Crystal & Symmetry & Method & Plasma frequency [eV] & Rms Fermi velocity [×10⁵ m/s] & Resistivity times mean free path [×10⁻¹⁶ Ω m²] & Lowest plasma frequency [eV] & Highest plasma frequency [eV] & Resistivity times mean free path along best axis [×10⁻¹⁶ Ω m²] \\
\hline
orthorhombic Au₄GaSn₅ & Immm, orthorhombic & DFT-r2SCAN & 5.36 & 8.35 & 15.2 & 4.51 & 6.30 & 11.7 \\